HSE06 run on TaNiGe in No. 189, neutral antisite Ta on the Ni sublattice (Ta_Ni), 27-site supercell, all Δμ = 0 relative to the elemental phases (remark: doubtful: it includes the strain energy of another functional's geometry) finished: E_form = 0.34 eV
LDA run on In2PSb in No. 8, (0 1 0) slab, 8.8 Å thick layer finished: E_vac − E_CBM = 3.90 eV
SCAN run on Cs2NaTlF6 in No. 225, O atom occupying a F lattice site (O_F), with 4.17% oxygen finished: cell spin magnetic moment = 1 μ_B, maximum local spin moment = 0.795 μ_B
SOGGA run on Sr4Bi2S in I4/mmm finished: volume = 36.5 A^3/atom
GGA-PBEsol run on VPd in No. 129 (remark: doubtful) finished: mean magnitude of the group velocity on the Fermi surface = 2.905 10⁵ m/s
TM run on MAX-phase V2GaC, Ta atom occupying a vanadium lattice site (Ta_V), with 25% tantalum finished: D(E) averaged from about 0.4 eV below to about 0.4 eV above E_F = 0.535 states/eV per atom
GGA-PBEsol run on Cs2LiIrBr6 in P-3m1, (11-20) surface, 7.4 Å film finished: computed minimum direct band gap = 1.823 eV
SevenNet-0 (machine-learned potential) run on Sn2TiO4 in No. 135, As atom occupying a Ti lattice site (As_Ti), 1 of 4 replaced finished: substitutional energy = 6.46 eV
HSE06 run on Mg3Au2Ag2 in R-3m, (0001) surface, 6.7 Å film finished: D(E) averaged from about 0.2 eV below to about 0.2 eV above E_F = 0.299 states/eV per atom
HSE06 run on HfSn2PtS8 in P3m1, neutral Sn-on-S antisite (site 7 of 8), 36-atom cell finished: computed energy of the lowest unoccupied state relative to the highest occupied state = 0.406 eV
r2SCAN+D3(BJ) run on Sc2Bi2Sb2Te9 in No. 8 (remark: doubtful: differences from other cells or methods may come from unequal k-meshes, smearings or other settings) finished: electron effective mass = 1.05 m_0
HLE16 run on CuAlSSe in No. 9 finished: one-third of the trace of the high-frequency dielectric tensor = 5.024, long-wavelength index of refraction (isotropic average) = 2.241
GGA-PBEsol run on Hf4GeSi in P4/mcc, Zr substituting for Hf, 1 in 16 finished: D(E) averaged from about 0.4 eV below to about 0.4 eV above E_F = 0.467 states/eV per atom
GGA-PBEsol run on Ca2Pt4CuGe3 in P-4m2, neutral Pt vacancy (site 2 of 3), 30-atom cell, from the pure elements finished: E_form = 1.25 eV
MACE-MPA-0+D3(BJ) (machine-learned potential) run on Mg2SnGe2O8 in No. 12 finished: volume = 11.1 A^3/atom
LDA run on purple plague (AuAl2), Sn atom occupying an Al lattice site (Sn_Al), 1 of 16 replaced (remark: doubtful: it includes the strain energy of another functional's geometry) finished: substitutional energy = 0.82 eV
B3LYP run on Mg2MnGaN4 in Pmn21, neutral Ga-on-Mn antisite, 32-atom cell (remark: doubtful) finished: computed largest eigenvalue gap in the neighborhood of the Fermi level = 1.210 eV
GGA-PBEsol run on SnTiNb2S8, 2D form finished: D(E) averaged from about 0.4 eV below to about 0.4 eV above E_F = 0.382 states/eV per atom
GGA-PBEsol run on BaMnFeP2 in No. 119, As atom occupying a P lattice site (As_P), 1 of 10 replaced finished: substitutional energy = 0.77 eV
PET-OMAD-S+D3(BJ) (machine-learned potential) run on KPb2C2O6F in No. 194, 2D form, thickness 1 layer finished: cleavage energy = 0.72 J/m²
GGA-PBEsol run on Ba2HfOS3 in No. 71, (0 1 0) slab, 7.5 Å thick layer finished: surface energy per unit area = 0.73 J/m²
r2SCAN+rVV10 run on B2 ScCo, (1 1 0) slab, 10.9 Å thick layer finished: net magnetization = 0.19 μ_B/atom
GGA-PBEsol run on Cu2CdSiS3Se in No. 8 finished: electron effective mass = 0.15 m_0
OFR2 run on Au3InGaSn in No. 11, neutral Sn-site vacancy (V_Sn), calculated in a cell of 24 atoms finished: D(E) averaged from about 0.4 eV below to about 0.4 eV above E_F = 0.343 states/eV per atom